Simulation summary

Q: What does PBEsol give for gamma-indium sesquiselenide (space group P61, no. 169) (temperature: 300)?
A: The lattice thermal conductivity in its best direction at 300 K by the Boltzmann equation in PBEsol is 1.09 W/(m K), the mean lattice thermal conductivity with one isotope of each element at 300 K by the Boltzmann equation in PBEsol is 1.10 W/(m K), the share of the heat-carrying phonons' scattering that is by four-phonon collisions at 300 K by the Boltzmann equation in PBEsol is 10.0 %, the free path beyond which half of the heat is carried at 300 K by the Boltzmann equation in PBEsol is 57.5 nm, the lattice thermal conductivity along a at 300 K by the Boltzmann equation in PBEsol is 1.09 W/(m K) and the lattice thermal conductivity along b at 300 K by the Boltzmann equation in PBEsol is 1.09 W/(m K).
When In2Se3 (β, R-3m) is measured, the thermal conductivity is 60 W/(m K) (in the basal plane, 35 nm thick layer, micro-Raman with FEA).

Task: estimate the PBEsol result for Be1 Te2 Zn1 (space group P-4m2, no. 115) (temperature: 300).
Answer: lattice thermal conductivity in its best direction at 300 K by the Boltzmann equation in PBEsol 22.59 W/(m K), mean lattice thermal conductivity with one isotope of each element at 300 K by the Boltzmann equation in PBEsol 22.93 W/(m K), share of the heat-carrying phonons' scattering that is by four-phonon collisions at 300 K by the Boltzmann equation in PBEsol 12.9 %, free path beyond which half of the heat is carried at 300 K by the Boltzmann equation in PBEsol 158.7 nm, lattice thermal conductivity along a at 300 K by the Boltzmann equation in PBEsol 22.59 W/(m K) and lattice thermal conductivity along b at 300 K by the Boltzmann equation in PBEsol 22.59 W/(m K)

Q: What does PBEsol give for CuZn2AlTe4 (space group I-42m) (temperature: 300)?
A: The lattice thermal conductivity in its best direction at 300 K by the Boltzmann equation in PBEsol is 12.35 W/(m K), the mean lattice thermal conductivity with one isotope of each element at 300 K by the Boltzmann equation in PBEsol is 12.58 W/(m K), the share of the heat-carrying phonons' scattering that is by four-phonon collisions at 300 K by the Boltzmann equation in PBEsol is 18.0 %, the free path beyond which half of the heat is carried at 300 K by the Boltzmann equation in PBEsol is 296.7 nm, the lattice thermal conductivity along a at 300 K by the Boltzmann equation in PBEsol is 12.35 W/(m K) and the lattice thermal conductivity along b at 300 K by the Boltzmann equation in PBEsol is 12.35 W/(m K).

Task: estimate the PBEsol result for Ba3 O12 Ta4 (space group Im-3m, no. 229) (temperature: 300) (remark: without scattering by electrons; metallic, and in good metals electrons carry most of the heat; the lattice part leaves out scattering by electrons, so may be too high).
Answer: lattice thermal conductivity in its best direction at 300 K by the Boltzmann equation in PBEsol 11.39 W/(m K), mean lattice thermal conductivity with one isotope of each element at 300 K by the Boltzmann equation in PBEsol 11.43 W/(m K), lattice thermal conductivity along a at 300 K by the Boltzmann equation in PBEsol 11.39 W/(m K), lattice thermal conductivity along b at 300 K by the Boltzmann equation in PBEsol 11.39 W/(m K) and lattice thermal conductivity along c at 300 K by the Boltzmann equation in PBEsol 11.39 W/(m K)

Q: What does PBEsol give for Cd2 Te3 Zn1 (space group Cc, no. 9) (temperature: 300)?
A: The lattice thermal conductivity in its best direction at 300 K by the Boltzmann equation in PBEsol is 4.72 W/(m K), the mean lattice thermal conductivity with one isotope of each element at 300 K by the Boltzmann equation in PBEsol is 4.49 W/(m K), the share of the heat-carrying phonons' scattering that is by four-phonon collisions at 300 K by the Boltzmann equation in PBEsol is 22.3 %, the free path beyond which half of the heat is carried at 300 K by the Boltzmann equation in PBEsol is 191.1 nm, the lattice thermal conductivity along a at 300 K by the Boltzmann equation in PBEsol is 4.71 W/(m K) and the lattice thermal conductivity along b at 300 K by the Boltzmann equation in PBEsol is 4.33 W/(m K).

Q: What does PBEsol give for Zn2GeS4 (space group I-42m) (temperature: 300)?
A: The lattice thermal conductivity in its best direction at 300 K by the Boltzmann equation in PBEsol is 15.46 W/(m K), the mean lattice thermal conductivity with one isotope of each element at 300 K by the Boltzmann equation in PBEsol is 11.81 W/(m K), the share of the heat-carrying phonons' scattering that is by four-phonon collisions at 300 K by the Boltzmann equation in PBEsol is 11.0 %, the free path beyond which half of the heat is carried at 300 K by the Boltzmann equation in PBEsol is 138.9 nm, the lattice thermal conductivity along a at 300 K by the Boltzmann equation in PBEsol is 9.23 W/(m K) and the lattice thermal conductivity along b at 300 K by the Boltzmann equation in PBEsol is 9.23 W/(m K).

Task: estimate the PBEsol result for zinc-blende magnesium selenide (temperature: 300).
Answer: lattice thermal conductivity in its best direction at 300 K by the Boltzmann equation in PBEsol 18.25 W/(m K), mean lattice thermal conductivity with one isotope of each element at 300 K by the Boltzmann equation in PBEsol 19.54 W/(m K), share of the heat-carrying phonons' scattering that is by four-phonon collisions at 300 K by the Boltzmann equation in PBEsol 18.0 %, free path beyond which half of the heat is carried at 300 K by the Boltzmann equation in PBEsol 67.0 nm, lattice thermal conductivity along a at 300 K by the Boltzmann equation in PBEsol 18.25 W/(m K) and lattice thermal conductivity along b at 300 K by the Boltzmann equation in PBEsol 18.25 W/(m K)

Q: What does PBEsol give for Ag2 Cd1 Se1 Sn1 Te3 (space group Cm, no. 8) (temperature: 300) (remark: without scattering by electrons)?
A: The lattice thermal conductivity in its best direction at 300 K by the Boltzmann equation in PBEsol is 1.34 W/(m K), the mean lattice thermal conductivity with one isotope of each element at 300 K by the Boltzmann equation in PBEsol is 1.31 W/(m K), the lattice thermal conductivity along a at 300 K by the Boltzmann equation in PBEsol is 1.34 W/(m K), the lattice thermal conductivity along b at 300 K by the Boltzmann equation in PBEsol is 1.34 W/(m K) and the lattice thermal conductivity along c at 300 K by the Boltzmann equation in PBEsol is 1.27 W/(m K).

Q: What does PBEsol give for spinel CoCr2O4 (space group Fd-3m) (temperature: 300) (remark: without scattering by spins)?
A: The lattice thermal conductivity in its best direction at 300 K by the Boltzmann equation in PBEsol is 31.14 W/(m K), the mean lattice thermal conductivity with one isotope of each element at 300 K by the Boltzmann equation in PBEsol is 31.30 W/(m K), the lattice thermal conductivity along a at 300 K by the Boltzmann equation in PBEsol is 31.14 W/(m K), the lattice thermal conductivity along b at 300 K by the Boltzmann equation in PBEsol is 31.14 W/(m K) and the lattice thermal conductivity along c at 300 K by the Boltzmann equation in PBEsol is 31.14 W/(m K).

Task: estimate the PBEsol result for alpha-bismuth orthotantalate (temperature: 300).
Answer: lattice thermal conductivity in its best direction at 300 K by the Boltzmann equation in PBEsol 3.73 W/(m K), mean lattice thermal conductivity with one isotope of each element at 300 K by the Boltzmann equation in PBEsol 3.04 W/(m K), share of the heat-carrying phonons' scattering that is by four-phonon collisions at 300 K by the Boltzmann equation in PBEsol 10.6 %, free path beyond which half of the heat is carried at 300 K by the Boltzmann equation in PBEsol 7.0 nm, lattice thermal conductivity along a at 300 K by the Boltzmann equation in PBEsol 3.73 W/(m K) and lattice thermal conductivity along b at 300 K by the Boltzmann equation in PBEsol 2.70 W/(m K)